First-principles data

Within HSE06, Mg incorporated on the Al sublattice adjacent to Zn incorporated on the Al sublattice in wurtzite aluminum nitride [P63mc] (charge 0, spin 1, about Cs symmetry, nucleus: Al with 4 N at 1.84 to 1.92 Å, 3.84 Å from the atom with the most spin, mean of 2 alike) (remark: the isotropic part lacks core polarization) is found to have an a_iso(²⁷Al) of -12.2 MHz and an axial part b of the aluminum-27 hyperfine interaction (A∥ = A_iso + 2b) of 0.56 MHz. Interstitial Ta in corundum (alumina) (charge +1, spin 1, about S6 symmetry, nucleus: Al with 6 O at 1.83 to 1.98 Å, 3.69 Å from the atom with the most spin, mean of 6 alike) was studied in PBEsol on HSE06 geometries (remark: the isotropic part lacks core polarization), where its a_iso(²⁷Al) equals 8.71 MHz and its axial part b of the aluminum-27 hyperfine interaction (A∥ = A_iso + 2b) equals 0.63 MHz.